DFT-r2SCAN predicts that Ca2ZnAl7 [P-4m2] has an interband ε2 (0.5 eV) of 36, an interband ε2 (0.75 eV) of 30, an interband ε2 (1 eV) of 23, an interband ε2 (1.25 eV) of 22, an interband ε2 (1.5 eV) of 22 and an interband ε2 (2 eV) of 36.

DFT-r2SCAN gives CsCuZrS3 [Cmcm] an energy above hull of 0.0 meV/atom, a cohesive energy of 4.69 eV/atom and a density of 4.40 g/cm³.